Calculated properties

compound; symmetry; case; method; result
Hf3S5Te; #157; -; DFT (r2SCAN); reciprocal of the direction-averaged inverse hole effective mass 0.393 m_0
ZnMgO2(100); #59; t_film = 6.0 Å; DFT-PBEsol; surface energy per unit area 1.87 J/m^2
Li2S; Pnma; (010) surface, 9.4 Å film; rVV10; CBM depth below vacuum 2.22 eV
AgEuSeF(101); #129; t_film = 11.1 Å; DFT-PBEsol; "mean nearest-neighbour (NN) spacing 2.545 Å; geometric slab thickness excluding atomic radii 10.81 Å; shortest interatomic distance d_min 2.357 Å"